Simulation summary

RPBE run on [111] asymmetric tilt GB, 33.3°, (1̄ 7 6̄)/(2̄ 3 1̄), in fcc Cu (remark: not checked against measurements) finished: grain boundary energy = 0.82 J/m2
PBEsol run on fcc Al Σ3 (331̄)/(1 1 13) [11̄0] asymmetric tilt grain boundary (remark: the same calculation in r2SCAN missed its lab check; a lower structure may exist) finished: grain boundary energy = 0.357 J/m2